First-principles data

With rev-vdW-DF2, we obtain for the H2* + Br* → HBr* + H* step on the Si-terminated (110) facet of Mo5Si3 (remark: DFT didn't follow the whole path) a H–H distance at the transition state (breaking bond) of 1.15 Å, a H-Br bond length in the transition state (forming bond) of 1.57 Å, a rigid-slab imaginary frequency at the first-order saddle point, given as a positive number of 76 cm⁻¹, a transition-state net Bader charge of the adsorbate of -0.43 e and a ΔZPE‡ (forward) of 0.00 eV.
With DFT-HSE06, we obtain for a Ge-for-Si substitution next to K in an interstitial position in quartz (silicon dioxide) [P3221, #154] (charge 0, spin 1/2, about C1 symmetry, nucleus: K with 8 O at 2.43 to 2.88 Å, part of the defect, 3.09 Å from the atom with the most spin) (remark: this charge is never the stable one; the isotropic part lacks core polarization) a Fermi contact hyperfine coupling of ³⁹K of 0.86 MHz and an anisotropic ³⁹K hyperfine constant b (A∥ = a + 2b) of 0.09 MHz.
Calculations on the surface reaction CH3CH2OH(ads) → CH3CHOH(ads) + H(ads) on Cp-covered Ru(0001) (1.9 Cp nm⁻²) (surface cell area 1.59 nm²) with harmonic transition-state theory on RPBE//rev-vdW-DF2 yield a log10 of the reverse reaction rate per site in s⁻¹ at unit coverages and 300 °C of 6.3.
With DFT-r2SCAN, we obtain for an O atom (neighbours Ga at 1.82 Å (which has 4 O), Ga at 1.92 Å (5 O), Ga at 1.94 Å (4 O); 2.7 Å from the defect) at an O vacancy (charge 0; the missing O was bonded to 2 Ga and 1 Zn; nearest metals Zn at 1.5 Å, Ga at 1.6 Å, Ga at 1.8 Å, Ga at 3.1 Å and Ga at 3.3 Å) in amorphous Ga-Zn oxide (Ga:Zn = 2:1) (remark: not checked against measurements; a learned potential made the glass; with the core hole its sign may differ) an O 1s XPS binding energy shift (initial-state approximation) referenced to the mean of all O sites in the defect-free film of 0.00 eV and an O 1s binding energy shift in the initial-state approximation, relative to the same atom without the defect of -0.43 eV.
With DFT-r2SCAN, we obtain for an O atom (bonded to 4 Zn; 3.90 Å from the defect) at interstitial H (charge -1; as H on metal; nearest metals Zn at 1.6 Å, Zn at 1.7 Å, Zn at 3.1 Å, Zn at 3.5 Å and Ga at 3.5 Å) in amorphous gallium-zinc oxide (1:5 Ga:Zn) (remark: not checked against measurements; a learned potential made the glass; usually not the lowest form at this charge; includes a lasting rearrangement of the glass; without the cell's charged background, about 0.2 eV higher per unit of positive charge; with the core hole its sign may differ) an O 1s XPS binding energy shift (initial-state approximation) referenced to the mean of all O sites in the defect-free film of 0.27 eV and an O 1s binding energy shift in the initial-state approximation, relative to the same atom without the defect of 0.01 eV.
With harmonic transition-state theory on optB88-vdW//rev-vdW-DF2, we obtain for the dissociation of adsorbed CoH(PF3)4 into adsorbed CoH(PF3)3 and PF3 on Si-terminated CoSi2(111) with 5.4 preadsorbed Cl atoms per nm² (surface cell area 1.49 nm²) (remark: the same calculation in rev-vdW-DF2 missed its lab check on clean surfaces' barriers; the barrier may be too high, as the path starts above the reactants' lowest state; only an estimate, as no saddle converged; may be too fast, as any rise to the separated fragments isn't counted) a log10(kf/s⁻¹) at 200 °C of -7.0, a log10(kf/s⁻¹) at 300 °C of -3.5, a log10(kf/s⁻¹) at 400 °C of -1.0 and a log10(reaction probability per collision from the gas) at 300 °C, site blocking by the layer ignored of -12.7.
Calculations on a Ti-for-Zr substitution in monoclinic zirconium oxide [P21/c, #14] (total spin moment of 0 μB in the 0 charge state and 1 μB in the -1 charge state) with DFT-HSE06 (remark: the host also self-traps holes; such barriers missed their lab check, and real ones can be far lower) yield a classical hole trapping barrier from configuration-coordinate potential energy curves, defect charge -1 before capture of 2.38 eV and a Marcus-theory energy barrier to hole capture, initial charge -1 of 1.74 eV.
With r²SCAN on r²SCAN+rVV10 geometries, we obtain for an isolated slab of 10 cation layers cleaved from bulk rutile TiO2 (P42/mnm) along the (001) plane ((2×2) cell, 8 HF(ads)/84 Å² on each side) (remark: not checked against measurements; sensitive to the arrangement of H) an unsigned vacuum potential jump ΔV_vac between opposite faces of 0.03 eV.
Calculations on a C atom (in C2H6In; bonded to 3 H and In; one of 2 alike) of the adsorbed product of the step O-H* + InMe3 → O-InMe2* + CH4 on hydroxylated m-HfO2(-111) with 2.3 terminal OH, 2.3 bridging OH and 2.3 H2O per nm² (adsorbed at a surface density of 0.76 × 10¹⁴ per cm²) with HSE06 ΔSCF on r²SCAN+rVV10 geometries (remark: not checked against measurements; the product may have lower forms) yield a C 1s CLS (ref.: C bonded to 3 H and In in InMe3 gas) of -0.57 eV.
With HSE06 ΔSCF on r²SCAN geometries, we obtain for the nearest metal to an H on metal at an O vacancy holding two H (charge +2) in amorphous 1:4:1 indium-gallium-zinc oxide (remark: not checked against measurements; a learned potential made the glass; without the cell's charged background, about 0.2 eV higher per unit of positive charge; some sites include a lasting rearrangement of the glass) a mean shift in Ga 2p core-electron binding energy (ΔCEBE) across 7 sites where the atom is gallium, measured from that element's average in the defect-free film of 0.10 eV, a ΔEB(Ga 2p) relative to the Ga average in the defect-free film (minimum of 7 Ga sites) of -0.34 eV and a highest Ga 2p core-level shift among 7 Ga sites, relative to the mean Ga 2p binding energy of the defect-free film of 0.49 eV.
With DD-PBE0 on HSE06 geometries, we obtain for a Ta-for-Hf substitution next to an O vacancy in hafnium zirconate [Pc, #7] (polar orthorhombic phase, Hf and Zr in alternate (001) planes, charge -2, spin 1/2, on the O site with 1 Hf and 2 Zr at a mean 2.11 Å, about C1 symmetry, nucleus: Zr with 6 O at 2.16 to 2.46 Å and 1 Ta at 2.83 Å, 2.83 Å from the atom with the most spin) a Voronoi spin population of the atom of 0.081 electrons.
With r²SCAN+rVV10//rev-vdW-DF2, we obtain for (CH3)3CNH2(a) → (CH3)3CNH(a) + H(a) on the Mo(110) surface with a preadsorbed fluorine density of 10.7 atoms/nm² (surface cell area 1.12 nm²) (remark: the same calculation in rev-vdW-DF2 missed its lab check on clean surfaces' barriers; the layer has a lower arrangement that the search missed; the layer rearranges into a higher form than its reference, and a lower one may exist; any barrier to entering the layer is left out) an ETS − E(gas-phase reactant) of -0.58 eV.
Calculations on adsorbed CHNH → adsorbed CNH + adsorbed H on θ-CuAl2(101) with Al/Cu termination with harmonic transition-state theory on rev-vdW-DF2 (remark: this method missed its lab check on barriers) yield a log10(kf/s⁻¹) at 200 °C of -2.8, a log10(kf/s⁻¹) at 300 °C of 0.0, a log10(kf/s⁻¹) at 400 °C of 2.0 and a log10 of the reverse reaction rate per site in s⁻¹ at unit coverages and 300 °C of 3.4.
With ωB97M-V//ωB97X-D3(BJ), we obtain for the gas-phase oxidative addition Pt(CH3)2(cod) + GeH4 → PtH(GeH3)(CH3)2(cod) (cod: 1,5-cyclooctadiene) (remark: this method missed its lab check on activation energies) an activation enthalpy ΔH‡ at 298 K for the singlet pathway from isolated reactants of 57.3 kJ/mol.
Calculations on the reaction O-H* + O-Ta(NtBu)(NEt2)2* → (O)2Ta(NtBu)(NEt2)* + HNEt2 (later ligand exchange; following O-H* + Ta(NtBu)(NEt2)3 → O-Ta(NtBu)(NEt2)2* + HNEt2; the grafted Ta is bonded to one O and one OH of the surface) on hydroxylated hexagonal La2O3(0001), with 10.0 OH per nm² (1.20 nm² cell) with RPBE//r²SCAN+rVV10 (remark: r2SCAN+rVV10 missed its lab check on barriers; may be largely strain; other bonds change too; the path ends above the lowest product, and the step's own rise may be far lower) yield a max(Ej − Ei) over all states i and later states j of the reaction path, including the desorbed state of 0.79 eV.
With HISS, we obtain for V_O near the GeO2/Ge(111) interface (z = 0.6 Å into a-GeO2 (z = 0 at interface 1), bonding neighbors: 2 Ge) (remark: one site in one model; one charge is only metastable; the same calculation in HSE06 missed its lab check) a (+1/0) charge transition level above the Ge VBM of -1.20 eV, a (0/-1) charge transition level above the Ge VBM of 1.36 eV and a (-1/-2) charge transition level above the Ge VBM of 1.42 eV.
With r²SCAN+rVV10, we obtain for a single Zn adatom at an A step (with a square microfacet) of Al(111) (remark: this method missed its lab check on metal adatoms) an adsorption energy of the adatom attached to the step from the lower terrace, free-atom reference (negative = bound) of -1.684 eV.
Calculations on vacancy-assisted Ga migration in zirconium boride [P6/mmm, #191] (substitutional on the Zr site, paired with V_Zr) with RPBE on r²SCAN geometries (remark: not checked against measurements; activation energies built on it missed their lab check) yield a barrier to migration parallel to the (001) plane of 4.53 eV, an upper-bound activation energy for migration in three dimensions of 8.18 eV and a highest transition-state energy among the impurity hops, referenced to the ground-state impurity–vacancy complex of 4.53 eV.
Calculations on the reaction Ir(cyclo[CCHCHCHCH])(CH2CHCHCH2)* → Ir(CH2CHCHCH2)* + cyclo[CCHCHCHCH]* on Ir(111) with harmonic transition-state theory on r²SCAN+rVV10//rev-vdW-DF2 (remark: the same calculation in rev-vdW-DF2 missed its lab check on barriers; an adsorbate's ring lies on the surface, and has nearly left its metal; the saddle has no imaginary mode on a rigid slab) yield a log10(kf/s⁻¹) at 200 °C of -0.5, a log10(kf/s⁻¹) at 300 °C of 1.9 and a log10(kf/s⁻¹) at 400 °C of 3.7.
With DFT-r2SCAN, we obtain for Cu substitution for Ta at the (10-12) TB in WC-type TaN (replacing Ta at the grain-boundary plane, solute density 1/0.69 nm⁻²) (remark: not checked against measurements) an E_seg relative to a substitutional site in bulk TaN (negative if bound) of -0.98 eV.
With r²SCAN+rVV10, we obtain for a (110) superlattice composed of the perovskites BaTiO3 and CaTiO3 ((1,1) stacking, σ = 0, SG Amm2) (remark: not checked against measurements; functionals give different forms of the perovskite cell) a ⟨Ba–X⟩ bond length of 2.809 Å, a minimum bond length around Ba of 2.628 Å, a Ba-site ECoN of 11.4, a maximum barium offset with respect to its site in the ideal structure of 0.16 Å, a ⟨Ca–X⟩ bond length of 2.520 Å and a minimum bond length around Ca of 2.386 Å.
Calculations on Si-Si bond breaking by HF in the presence of H3O⁺ in water for silicon modeled as a Si(SiH3)2F-SiH3 cluster (3 additional explicit water molecules, 1 M preassociated etchant, associative pathway) with LC-ωPBE-D3(BJ)/SMD//B3LYP-D4 (remark: this method missed its lab check; in ωB97M-V/SMD it lies below a neighboring minimum, so is no barrier from that side) yield a Gibbs activation energy ΔG‡ of TS1 measured from the separate reactants (2 H transfers with formation of the Si-F bond, 25 °C) of 56.7 kJ/mol.
With r²SCAN+rVV10 + harmonic transition-state theory on rescaled r²SCAN geometries and vibrations, we obtain for diffusion of interstitial C in niobium mononitride [P-6m2, #187] (C on the N site with that atom kicked out in the ground state, along the fastest diffusion direction, in the (001) plane) (remark: not checked against measurements; most of the impurity would be trapped at vacancies, so a measured diffusivity would be lower) a log10 diffusivity (m²/s, T = 100 °C) of -34.7, a log10 diffusivity (m²/s, T = 400 °C) of -22.0, a log10 diffusivity (m²/s, T = 800 °C) of -16.2, an activation energy for diffusion from the Arrhenius slope at 400 °C of 2.10 eV and a log₁₀[D₀/(m² s⁻¹)] at 400 °C of -6.3.
With transition-state theory on RPBE//r²SCAN+rVV10, we obtain for the reaction O-H* + Sn(OMe)4 → O-Sn(OMe)3* + MeOH (first ligand exchange) on amorphous InGaZnO4 with 6.9 OH per nm² (1.16 nm² cell) (remark: r2SCAN+rVV10 missed its lab check on barriers; one patch of a glass that a learned potential made) a log_10 k(100 °C) for barrier crossing by the adsorbed reactant (k in s⁻¹) of 3.6, a log_10 k(200 °C) for barrier crossing by the adsorbed reactant (k in s⁻¹) of 5.2, a log_10 k(300 °C) for barrier crossing by the adsorbed reactant (k in s⁻¹) of 6.2 and a log_10 k(400 °C) for barrier crossing by the adsorbed reactant (k in s⁻¹) of 6.9.